Task: estimate the r2SCAN meta-GGA result for orthorhombic scandium zirconium nitride (ScZr₂N₃) (space group Immm) (remark: metallic, and in good metals electrons carry most of the heat).
Answer: electronic part of the thermal conductivity at 300 K derived from the electrical resistivity via the W–F law 56 W/m-K, Pugh's ductility index (B/G) 1.44, longitudinal sound velocity v_L 8.70 km s⁻¹, transverse acoustic velocity 5.23 km s⁻¹, mean sound velocity v_m 5.78 km s⁻¹, Θ_D 756 K and amorphous limit of the lattice thermal conductivity 2.1 W/m-K

Task: estimate the r2SCAN meta-GGA result for orthorhombic intermetallic YScPdCu (space group Amm2) (remark: metallic, and in good metals electrons carry most of the heat).
Answer: electronic part of the thermal conductivity at 300 K derived from the electrical resistivity via the W–F law 26 W/m-K, Pugh's ductility index (B/G) 3.54, longitudinal sound velocity v_L 4.36 km s⁻¹, transverse acoustic velocity 1.97 km s⁻¹, mean sound velocity v_m 2.23 km s⁻¹, Θ_D 244 K and amorphous limit of the lattice thermal conductivity 0.62 W/m-K

Q: What does r2SCAN meta-GGA give for tetragonal cesium ruthenium arsenide (CsRu₂As₂) (space group I4/mmm) (remark: metallic, and in good metals electrons carry most of the heat)?
A: The electronic part of the thermal conductivity at 300 K derived from the electrical resistivity via the W–F law is 23 W/m-K, the Pugh's ductility index (B/G) is 1.85, the longitudinal sound velocity v_L is 3.36 km s⁻¹, the transverse acoustic velocity is 1.88 km s⁻¹, the mean sound velocity v_m is 2.09 km s⁻¹, the Θ_D is 215 K and the amorphous limit of the lattice thermal conductivity is 0.47 W/m-K.

Task: estimate the r2SCAN meta-GGA result for SrAu2Ga2 (space group P4/nmm) (remark: metallic, and in good metals electrons carry most of the heat).
Answer: electronic part of the thermal conductivity at 300 K derived from the electrical resistivity via the W–F law 25 W/m-K, Pugh's ductility index (B/G) 3.24, longitudinal sound velocity v_L 3.37 km s⁻¹, transverse acoustic velocity 1.58 km s⁻¹, mean sound velocity v_m 1.77 km s⁻¹, Θ_D 190 K and amorphous limit of the lattice thermal conductivity 0.47 W/m-K

Task: estimate the r2SCAN meta-GGA result for tetragonal intermetallic NbNiAl₂ (space group P4/mmm) (remark: metallic, and in good metals electrons carry most of the heat).
Answer: electronic part of the thermal conductivity at 300 K derived from the electrical resistivity via the W–F law 47 W/m-K, Pugh's ductility index (B/G) 1.94, longitudinal sound velocity v_L 6.78 km s⁻¹, transverse acoustic velocity 3.75 km s⁻¹, mean sound velocity v_m 4.18 km s⁻¹, Θ_D 515 K and amorphous limit of the lattice thermal conductivity 1.4 W/m-K

Task: estimate the r2SCAN meta-GGA result for orthorhombic titanium germanide (TiGe₂) (space group Cmcm) (remark: metallic, and in good metals electrons carry most of the heat).
Answer: electronic part of the thermal conductivity at 300 K derived from the electrical resistivity via the W–F law 27 W/m-K, Pugh's ductility index (B/G) 1.45, longitudinal sound velocity v_L 5.78 km s⁻¹, transverse acoustic velocity 3.46 km s⁻¹, mean sound velocity v_m 3.83 km s⁻¹, Θ_D 452 K and amorphous limit of the lattice thermal conductivity 1.1 W/m-K

Q: What does r2SCAN meta-GGA give for TmNiGe (space group Pnma) (remark: metallic, and in good metals electrons carry most of the heat)?
A: The electronic part of the thermal conductivity at 300 K derived from the electrical resistivity via the W–F law is 21 W/m-K, the Pugh's ductility index (B/G) is 1.78, the longitudinal sound velocity v_L is 4.64 km s⁻¹, the transverse acoustic velocity is 2.63 km s⁻¹, the mean sound velocity v_m is 2.93 km s⁻¹, the Θ_D is 340 K and the amorphous limit of the lattice thermal conductivity is 0.84 W/m-K.

Q: What does r2SCAN+rVV10 give for tetragonal zirconium telluride (ZrTe₄) (space group P4/mcc) (remark: metallic, and in good metals electrons carry most of the heat)?
A: The electronic thermal conductivity at 300 K from the Wiedemann–Franz law (r2SCAN) is 8.1 W/m-K, the Pugh's ductility index (B/G) is 1.26, the longitudinal sound velocity v_L is 3.17 km s⁻¹, the transverse acoustic velocity is 1.97 km s⁻¹, the mean sound velocity v_m is 2.17 km s⁻¹, the Θ_D is 204 K and the amorphous limit of the lattice thermal conductivity is 0.40 W/m-K.

Task: estimate the r2SCAN meta-GGA result for hexagonal Nb₄ZnC₂P (space group P6̄m2) (remark: metallic, and in good metals electrons carry most of the heat).
Answer: electronic part of the thermal conductivity at 300 K derived from the electrical resistivity via the W–F law 23 W/m-K, Pugh's ductility index (B/G) 1.52, longitudinal sound velocity v_L 6.97 km s⁻¹, transverse acoustic velocity 4.12 km s⁻¹, mean sound velocity v_m 4.57 km s⁻¹, Θ_D 563 K and amorphous limit of the lattice thermal conductivity 1.4 W/m-K

Q: What does r2SCAN meta-GGA give for tetragonal intermetallic YIrAl₅ (space group P4/mmm) (remark: metallic, and in good metals electrons carry most of the heat)?
A: The electronic part of the thermal conductivity at 300 K derived from the electrical resistivity via the W–F law is 59 W/m-K, the Pugh's ductility index (B/G) is 1.41, the longitudinal sound velocity v_L is 6.17 km s⁻¹, the transverse acoustic velocity is 3.73 km s⁻¹, the mean sound velocity v_m is 4.12 km s⁻¹, the Θ_D is 467 K and the amorphous limit of the lattice thermal conductivity is 1.1 W/m-K.

Q: What does r2SCAN meta-GGA give for cubic intermetallic ScCuAgIn (space group F4̄3m) (remark: metallic, and in good metals electrons carry most of the heat)?
A: The electronic part of the thermal conductivity at 300 K derived from the electrical resistivity via the W–F law is 42 W/m-K, the Pugh's ductility index (B/G) is 2.79, the longitudinal sound velocity v_L is 4.39 km s⁻¹, the transverse acoustic velocity is 2.16 km s⁻¹, the mean sound velocity v_m is 2.43 km s⁻¹, the Θ_D is 278 K and the amorphous limit of the lattice thermal conductivity is 0.71 W/m-K.

Q: What does r2SCAN meta-GGA give for tetragonal intermetallic V₆MoRu (space group P4/mmm) (remark: metallic, and in good metals electrons carry most of the heat)?
A: The electronic part of the thermal conductivity at 300 K derived from the electrical resistivity via the W–F law is 60 W/m-K, the Pugh's ductility index (B/G) is 3.81, the longitudinal sound velocity v_L is 6.27 km s⁻¹, the transverse acoustic velocity is 2.76 km s⁻¹, the mean sound velocity v_m is 3.12 km s⁻¹, the Θ_D is 391 K and the amorphous limit of the lattice thermal conductivity is 1.2 W/m-K.

Q: What does r2SCAN meta-GGA give for tetragonal intermetallic TiPd₂Al₃ (space group P4/mmm) (remark: metallic, and in good metals electrons carry most of the heat)?
A: The electronic part of the thermal conductivity at 300 K derived from the electrical resistivity via the W–F law is 41 W/m-K, the Pugh's ductility index (B/G) is 2.29, the longitudinal sound velocity v_L is 6.08 km s⁻¹, the transverse acoustic velocity is 3.19 km s⁻¹, the mean sound velocity v_m is 3.57 km s⁻¹, the Θ_D is 433 K and the amorphous limit of the lattice thermal conductivity is 1.1 W/m-K.

Task: estimate the r2SCAN meta-GGA result for tetragonal dysprosium copper germanide (DyCu₂Ge₂) (space group I4/mmm) (remark: metallic, and in good metals electrons carry most of the heat).
Answer: electronic part of the thermal conductivity at 300 K derived from the electrical resistivity via the W–F law 54 W/m-K, Pugh's ductility index (B/G) 1.83, longitudinal sound velocity v_L 4.74 km s⁻¹, transverse acoustic velocity 2.66 km s⁻¹, mean sound velocity v_m 2.96 km s⁻¹, Θ_D 346 K and amorphous limit of the lattice thermal conductivity 0.86 W/m-K

Task: estimate the r2SCAN meta-GGA result for rhombohedral scandium gallium nitride (Sc₂GaN) (space group R3̄m) (remark: metallic, and in good metals electrons carry most of the heat).
Answer: electronic part of the thermal conductivity at 300 K derived from the electrical resistivity via the W–F law 23 W/m-K, Pugh's ductility index (B/G) 1.52, longitudinal sound velocity v_L 6.92 km s⁻¹, transverse acoustic velocity 4.10 km s⁻¹, mean sound velocity v_m 4.54 km s⁻¹, Θ_D 540 K and amorphous limit of the lattice thermal conductivity 1.3 W/m-K

Task: estimate the r2SCAN meta-GGA result for orthorhombic intermetallic YAu₄In (space group Cmmm) (remark: metallic, and in good metals electrons carry most of the heat).
Answer: electronic part of the thermal conductivity at 300 K derived from the electrical resistivity via the W–F law 32 W/m-K, Pugh's ductility index (B/G) 4.12, longitudinal sound velocity v_L 3.26 km s⁻¹, transverse acoustic velocity 1.40 km s⁻¹, mean sound velocity v_m 1.58 km s⁻¹, Θ_D 174 K and amorphous limit of the lattice thermal conductivity 0.46 W/m-K

Task: estimate the r2SCAN meta-GGA result for trigonal intermetallic Rb₂Hg₇ (space group P3̄m1) (remark: metallic, and in good metals electrons carry most of the heat).
Answer: electronic part of the thermal conductivity at 300 K derived from the electrical resistivity via the W–F law 10 W/m-K, Pugh's ductility index (B/G) 3.17, longitudinal sound velocity v_L 1.61 km s⁻¹, transverse acoustic velocity 0.76 km s⁻¹, mean sound velocity v_m 0.86 km s⁻¹, Θ_D 81 K and amorphous limit of the lattice thermal conductivity 0.18 W/m-K

Task: estimate the r2SCAN meta-GGA result for hexagonal intermetallic Lu₂In (space group P6₃/mmc) (remark: metallic, and in good metals electrons carry most of the heat).
Answer: PBEsol Wiedemann-Franz electronic thermal conductivity κ_el at 300 K 10 W/m-K, Pugh's ductility index (B/G) 1.77, longitudinal sound velocity v_L 3.36 km s⁻¹, transverse acoustic velocity 1.91 km s⁻¹, mean sound velocity v_m 2.12 km s⁻¹, Θ_D 213 K and amorphous limit of the lattice thermal conductivity 0.46 W/m-K

Task: estimate the r2SCAN meta-GGA result for orthorhombic strontium aluminum silicide (Sr₂AlSi₃) (space group Imm2) (remark: metallic, and in good metals electrons carry most of the heat).
Answer: electronic part of the thermal conductivity at 300 K derived from the electrical resistivity via the W–F law 19 W/m-K, Pugh's ductility index (B/G) 1.39, longitudinal sound velocity v_L 5.65 km s⁻¹, transverse acoustic velocity 3.42 km s⁻¹, mean sound velocity v_m 3.78 km s⁻¹, Θ_D 393 K and amorphous limit of the lattice thermal conductivity 0.85 W/m-K

Task: estimate the r2SCAN meta-GGA result for orthorhombic vanadium germanide (V₅Ge) (space group Cmmm) (remark: metallic, and in good metals electrons carry most of the heat).
Answer: electronic part of the thermal conductivity at 300 K derived from the electrical resistivity via the W–F law 15 W/m-K, Pugh's ductility index (B/G) 2.31, longitudinal sound velocity v_L 6.25 km s⁻¹, transverse acoustic velocity 3.27 km s⁻¹, mean sound velocity v_m 3.66 km s⁻¹, Θ_D 459 K and amorphous limit of the lattice thermal conductivity 1.3 W/m-K

Q: What does r2SCAN meta-GGA give for orthorhombic magnesium silicide (MgSi) (space group Cmcm) (remark: metallic, and in good metals electrons carry most of the heat)?
A: The electronic part of the thermal conductivity at 300 K derived from the electrical resistivity via the W–F law is 37 W/m-K, the Pugh's ductility index (B/G) is 3.56, the longitudinal sound velocity v_L is 6.31 km s⁻¹, the transverse acoustic velocity is 2.85 km s⁻¹, the mean sound velocity v_m is 3.22 km s⁻¹, the Θ_D is 362 K and the amorphous limit of the lattice thermal conductivity is 0.95 W/m-K.

Task: estimate the r2SCAN meta-GGA result for rhombohedral intermetallic Ti₂Ir₃In₂ (space group R3̄m) (remark: metallic, and in good metals electrons carry most of the heat).
Answer: electronic part of the thermal conductivity at 300 K derived from the electrical resistivity via the W–F law 38 W/m-K, Pugh's ductility index (B/G) 2.41, longitudinal sound velocity v_L 4.65 km s⁻¹, transverse acoustic velocity 2.41 km s⁻¹, mean sound velocity v_m 2.69 km s⁻¹, Θ_D 310 K and amorphous limit of the lattice thermal conductivity 0.79 W/m-K

Task: estimate the r2SCAN meta-GGA result for SrRu2B2 (space group I4/mmm) (remark: metallic, and in good metals electrons carry most of the heat).
Answer: electronic part of the thermal conductivity at 300 K derived from the electrical resistivity via the W–F law 13 W/m-K, Pugh's ductility index (B/G) 2.17, longitudinal sound velocity v_L 5.18 km s⁻¹, transverse acoustic velocity 2.77 km s⁻¹, mean sound velocity v_m 3.09 km s⁻¹, Θ_D 359 K and amorphous limit of the lattice thermal conductivity 0.91 W/m-K

Task: estimate the r2SCAN meta-GGA result for AgAu5Ga (space group P4/mmm) (remark: metallic, and in good metals electrons carry most of the heat).
Answer: electronic part of the thermal conductivity at 300 K derived from the electrical resistivity via the W–F law 96 W/m-K, Pugh's ductility index (B/G) 6.77, longitudinal sound velocity v_L 3.16 km s⁻¹, transverse acoustic velocity 1.11 km s⁻¹, mean sound velocity v_m 1.26 km s⁻¹, Θ_D 143 K and amorphous limit of the lattice thermal conductivity 0.44 W/m-K